TiIrNiZn (#119)
functional: SevenNet-l3i5 (machine-learned potential)
bulk modulus: 190 GPa

CsRb<sub>2</sub>AsF<sub>6</sub> (#146)
functional: CAM-B3LYP
bulk modulus: 21 GPa

Cu<sub>2</sub>HgIn<sub>2</sub>Se<sub>3</sub>S<sub>2</sub> (#8)
functional: PBEsol
bulk modulus: 64 GPa

Cu<sub>2</sub>AuBiSe<sub>4</sub> (#121)
functional: PBEsol
bulk modulus: 67 GPa

CsBC (#187)
functional: PBEsol
bulk modulus: 112 GPa

ordered MgBr<sub>0.5</sub>I<sub>1.5</sub> (#6)
functional: MACE-MPA-0+D3(BJ) (machine-learned potential)
bulk modulus: 17 GPa

YSc<sub>3</sub>C<sub>2</sub>S<sub>2</sub> (#156)
functional: PBEsol
bulk modulus: 128 GPa

Pb<sub>3</sub>Zn<sub>2</sub>S<sub>5</sub> (#12)
functional: PET-OMAD-S (machine-learned potential)
bulk modulus: 31 GPa

pyrite-type PdSe<sub>2</sub>, pressurized to 8 GPa
functional: PBEsol
bulk modulus: 137 GPa

Bi<sub>3</sub>SbO<sub>4</sub>F<sub>4</sub> (#8)
functional: rVV10
bulk modulus: 45 GPa

AuSnAs (#156)
functional: PET-OMAD-S (machine-learned potential)
bulk modulus: 78 GPa

ordered In<sub>0.8</sub>Ga<sub>0.2</sub>P<sub>0.2</sub>Sb<sub>0.8</sub> (#160)
functional: SevenNet-l3i5 (machine-learned potential)
bulk modulus: 39 GPa

Ca<sub>2</sub>HfOS<sub>3</sub> (#71)
functional: MACE-MPA-0 (machine-learned potential)
bulk modulus: 83 GPa

ScPdCuZn (#216)
functional: HSE06
bulk modulus: 111 GPa

Co<sub>2</sub>Al<sub>3</sub> (#139)
functional: PBEsol
bulk modulus: 161 GPa

ordered Cs<sub>0.5</sub>Rb<sub>0.5</sub>InO<sub>2</sub> (#82)
functional: PBEsol
bulk modulus: 47 GPa